compound, space group, case, functional, remark, result
Al2 Au3 In1, P4/mmm, -, hybrid DFT (HSE06), -, E_form -0.20 eV atom⁻¹
Mo3W, Pm-3n, on the lattice of Ta3W, DFT-PBEsol, doubtful, density of states N(E) averaged over approximately E_F ± 0.2 eV 0.551 states/eV per atom
Cd4 Mg2 S3 Se3, P2/m, -, DFT (r2SCAN), doubtful, directional harmonic mean hole mass ⟨1/m_h*⟩⁻¹ 0.373 m_e
Ag2 F3 Rb1, Immm, with the lattice vectors of RbNa2F3, optB86b-vdW, -, computed electronic band gap 0.00 eV
ScTiCo4, F-43m, on the lattice of ScHfCo4, DFT-PBEsol, -, magnetic moment 0.42 μ_B/atom
Ag1 Cs2 O2 Rb3 Te1, Pmm2, -, r2SCAN+D4, doubtful, average electron effective mass 0.63 m_e
Ag1 Cl3 Li2, Immm, -, r2SCAN+SOC, -, directional harmonic mean hole mass ⟨1/m_h*⟩⁻¹ 1.438 m_e
H2 Te1 Zr1, R3m, -, AM05, -, atomic volume 13.7 Å³ per atom
Ag1 S1 Se1 Y1, R-3m, -, hybrid DFT (HSE06), -, computed electronic band gap 2.42 eV
Mg2 Sr1 Y1, Fm-3m, -, DFT-PBEsol, -, computed electronic band gap 0.00 eV
Hf2Sn3S10, P-3m1, +5.4% shear strain between [11-20] and [0001], DFT (r2SCAN), -, computed lowest direct bandgap 1.956 eV
Cs1 Ga1 Hg2 Se4, I222, -, DFT (LDA), -, atomic volume 29.7 Å³ per atom